Calculated properties

[r²SCAN+rVV10] monoclinic Y4BCl5 (C2/m): ΔE_f = -2.0 eV atom⁻¹
[r²SCAN+rVV10] orthorhombic Rb2NaGaAs2 (Ibam): ΔE_f = -0.6 eV atom⁻¹
[r²SCAN+U] TlMnCl3 (Pnma): ΔE_f = -1.5 eV atom⁻¹
[DFT (r2SCAN)] trigonal RbTlSnF6 (P-31c): ΔE_f = -2.7 eV atom⁻¹
[DFT (r2SCAN)] orthorhombic Zr2Ga2Al (Fdd2): ΔE_f = -0.7 eV atom⁻¹
[DFT (r2SCAN)] rhombohedral PdCr3S6 (R-3): ΔE_f = -0.8 eV atom⁻¹
[DFT (r2SCAN)] rhombohedral BaNi12P6 (R-3m): ΔE_f = -0.6 eV atom⁻¹
[DFT (r2SCAN)] orthorhombic Mg7Pt2Au2 (Imm2): ΔE_f = -0.6 eV atom⁻¹